crystal; system; functional; remark; log10(net TOF / s⁻¹) at 150 °C, without competing reactions; log10(net TOF / s⁻¹) at 250 °C, without competing reactions; log10(net TOF / s⁻¹) at 350 °C, without competing reactions; log10(net TOF / s⁻¹) at 450 °C, without competing reactions
amorphous SiO₂ with 4.1 OH/nm², functionalized by O-H* + MoOF₄ → O-MoOF₃* + HF; reaction MoOF3* + H2 → MoHOF2* + HF, in-plane cell area 1.45 nm², pressure of the gas 10 Pa; transition-state theory on ωB97M-V//r2SCAN+rVV10; "not checked against measurements; one patch of a glass that a learned potential made; the slab has a lower form"; -18.8; -14.8; -12.0; -10.0